Simulation summary

Compound & System & Theory & Remark & Result \\
\hline
rutile TiO2 with 4 V for Ti and 1 Ti vacancy in 16 formula units & lowest arrangement found, stress-free, space group C2 & DD-PBE0 on r2SCAN+rVV10 geometries & not checked against measurements & theoretical E_gap 2.51 eV \\
TiO2 in the rutile structure with Ti partially replaced by La and V (1 and 1, respectively, in 16 formula units) & lowest arrangement found, stress-free, space group P1 & HSE06 on r2SCAN+rVV10 geometries & not checked against measurements; the rutile cell is partly reconstructed; the rutile cell can't hold a distortion that may lower it & theoretical E_gap 3.24 eV \\
perovskite PbTiO3 with 4 Zr for Ti in 8 formula units & one quasi-random cell, stress-free, space group Cc & HSE06 on r2SCAN+rVV10 geometries & not checked against measurements & theoretical E_gap 3.75 eV \\
Sr/W co-doped orthorhombic Pbcn HfO2 with 3.12% Sr and 3.12% W on the cation sites & stress-free, one quasi-random Hf30SrWO64 cell & DFT (r2SCAN) & not checked against measurements & theoretical E_gap (counting any defect levels) 3.38 eV \\
Pca2₁ Hf0.25Zr0.75O2 with 3.12% Ge on the cation sites & stress-free, one quasi-random Zr24Hf7GeO64 cell, lowest unconstrained path found for polarization reversal in 32 formula units & HSE06 on r2SCAN+rVV10 geometries & - & theoretical E_gap (at the transition state) 5.79 eV \\
Si,Ce-codoped polar orthorhombic HfO2 (Pca2₁) with 3.12% Si and 3.12% Ce on the cation sites & stress-free, one quasi-random Hf30SiCeO64 cell, uniform polarization reversal through the tetragonal structure & HSE06 on r2SCAN+rVV10 geometries & the tetragonal structure is distorted & theoretical E_gap (at the transition state) 4.03 eV \\
polar orthorhombic (Pca21) HfO2 with La on 12.5% of the cation sites and compensating vacancies on 3.12% of the O sites & clamped to the polar phase's (001) plane at 0% biaxial strain, in its own lowest orientation, one quasi-random Hf28La4O62 cell & HSE06 on r2SCAN+rVV10 geometries & not checked against measurements & theoretical E_gap (counting any defect levels) 5.45 eV \\
Pca2₁ ZrO2 with 6.25% Ce on the cation sites & (001) film at +2% biaxial strain, one quasi-random Zr30Ce2O64 cell, uniform polarization reversal through the tetragonal structure & HSE06 on r2SCAN+rVV10 geometries & the tetragonal structure is no minimum here, so the path may pass by others & theoretical E_gap (at the transition state) 4.09 eV \\
bilayer of α-In2Se3-type In2Te3 (fourfold side down) on α-In2Se3-type In2Te3 (fourfold side up) in AcBbA BaAcB stacking & sites lettered from the bottom, anions in capitals & r2SCAN+rVV10 & not checked against measurements & theoretical E_gap 0.81 eV \\
antipolar orthorhombic (Pbca) Hf0.5Zr0.5O2 with Ga on 12.5% of the cation sites and compensating vacancies on 3.12% of the O sites & clamped to the polar phase's (001) plane at -2% biaxial strain, in its own lowest orientation, one quasi-random Hf14Zr14Ga4O62 cell & HSE06 on r2SCAN+rVV10 geometries & not checked against measurements & theoretical E_gap (counting any defect levels) 5.39 eV \\
Ba/Zr co-doped CaTiO3 perovskite (4 Ba replacing Ca and 4 Zr replacing Ti per 8 f.u.) & one quasi-random cell, stress-free, space group P1 & HSE06 on r2SCAN+rVV10 geometries & not checked against measurements & theoretical E_gap 4.14 eV \\
wurtzite AlN with Li on 2.08% of the cation sites and Hf on 4.17% of the cation sites & stress-free, one quasi-random Al45Hf2LiN48 cell, lowest unconstrained path found for polarization reversal in 48 formula units & HSE06 on r2SCAN+rVV10 geometries & - & theoretical E_gap (at the transition state) 4.47 eV \\